Computed values

formula & space group & functional & formation energy per atom [eV/atom] \\
\hline
HfMnCu$_{2}$S$_{4}$ & I-42m, No. 121 & r2SCAN & -0.99 \\